First-principles data

PdPtBi2Sb2 (P2_1) | DFT (r2SCAN) | formation energy -0.3 eV/atom
Ba3PdO4 (Pmmm) | DFT (r2SCAN) | formation energy -2.3 eV/atom
Ca7GeTe8F48 (R3m) | r2SCAN0 | formation energy -2.8 eV/atom
ordered Mg0.8Cd0.2O (C2/m) | DFT (r2SCAN) | formation energy -2.6 eV/atom
K3AuO2 (R-3c) | DFT (r2SCAN) | formation energy -1.1 eV/atom
MgGeP2 (I-42d) | DFT (r2SCAN) | formation energy -0.4 eV/atom
La2WO6 (Fddd) | DFT (r2SCAN) | formation energy -3.1 eV/atom [expt.: La2WO6 (phase not stated): formation enthalpy = -2807 kJ/mol]
Ba35BeO36 (P3m1) | r2SCAN0 | formation energy -2.7 eV/atom